Crystal & Space group & System & Method & Remark & Result & measured \\
\hline
CdAuIn & F-43m, cubic & - & r2SCAN & - & calculated band-gap energy 0.00 eV & - \\
PdSnSe4 & C2/m & Te substituting for Se (next to 2 Pd and 1 Sn), 1 in 24 & LDA & doubtful: it includes the strain energy of another functional's geometry & ΔE$_{sub}$ 0.15 eV & - \\
ordered Hg$_{0.2}$Zn$_{0.8}$S$_{0.2}$Te$_{0.8}$ & F222, orthorhombic & - & CAM-B3LYP & - & median of the energy distribution of optical transitions 8.300 eV & - \\
V$_2$Pt$_9$Ag & P4/mmm, tetragonal & Ir$_\text{Pt}$ (site 1 of 4), 1 in every 18 substituted & r2SCAN & - & electronic DOS in a window of about ±0.4 eV centered on the Fermi energy 0.889 states/eV per atom; spin polarization near E$_F$ 26.61 %; largest local spin magnetic moment μ$_{spin}$ 1.397 μ_B & - \\
Sr$_2$RuGa$_3$ & P6$_3$/mmc, hexagonal & - & PET-OMAD-S (machine-learned potential) & - & G$_{VRH}$ 30.02 GPa; VRH Young's modulus 75.46 GPa; elastic constant C$_{11}$ 72.91 GPa; elastic constant C$_{12}$ 22.56 GPa; elastic constant C$_{13}$ 48.26 GPa; elastic constant C$_{33}$ 117.8 GPa & - \\
LiYF4 & I41/a & neutral Y vacancy, 24-atom cell & PBEsol0 & doubtful: the cell, or its vacuum, may be too small for this result & calculated largest energy gap near the Fermi level 6.087 eV; calculated E$_{LUMO}$ − E$_{HOMO}$ 3.831 eV & undoped LiYF4 (scheelite, I41/a): band gap = 10.3 eV (single crystal) \\
Zn2SnO4 & Cmmm & (110) surface, 14.4 Å film & SevenNet-0 (machine-learned potential) & - & surface energy 0.36 J m-2 & - \\
Mg$_{14}$NbBi & P-6m2, hexagonal & neutral V$_\text{Mg}$ (next to 12 Mg), supercell size: 48 atoms, reference: pure elements & r²SCAN+SOC & doubtful: it includes the strain energy of another functional's geometry & E$_f$ 0.66 eV & - \\
Zn$_3$Al$_3$Ga$_2$ & R-3m, rhombohedral & - & LDA & - & V/N 15.3 Å³ per atom & - \\
Ti$_2$FeIn & P-1, triclinic & - & PBEsol & - & V/N 16.2 Å³ per atom & - \\
Pt$_4$Pd$_3$Al & Fmmm, orthorhombic & - & HSEsol & - & electronic DOS in a window of about ±0.4 eV centered on the Fermi energy 0.722 states/eV per atom & - \\
SnTe2 & P-3m1 & (10-10) surface, 11.1 Å film & HSE06 & - & vacuum work function 4.70 eV & - \\